When a loss peak (mostly the O-H stretch of hydrogen-bonded OH bonded to Si) in the infrared difference spectrum (after less before, reacting groups only, field normal to the surface, 20 cm-1 line width) of the step Hf-O-H* + SiMe3(NMe2) → Hf-O-SiMe3* + HNMe2 (earlier: HfCl4 binds at O-H and loses Cl as HCl, then H2O replaces the grafted group's Cl with OH, releasing HCl (three times)) on hydroxylated (101) face of α-cristobalite SiO<sub>2</sub> with 4.9 OH nm⁻² present as single silanols (1.6 nm² cell) is calculated with r²SCAN+rVV10 (remark: not checked against measurements; the product may have lower forms), the infrared intensity lost (per cell, as that of one line of the same height) is 190 km/mol.